Task: estimate the r²SCAN result for beta-germanium(IV) nitride.
Answer: formation energy per atom -0.2 eV per atom
As measured, Ge3N4 (phase not stated) has a formation enthalpy of -68.2 kJ/mol (298 K).

Q: What does BLYP give for YAB (yttrium aluminum borate)?
A: The formation energy per atom is -3.0 eV per atom.